revTPSS run on C2 Ca1 Ni2 Sr1 (Fmmm, #69) (remark: doubtful: it includes the strain energy of another functional's geometry) finished: mixing enthalpy with respect to P42/mmc CaNiC and P42/mmc SrNiC = 10.40 meV/atom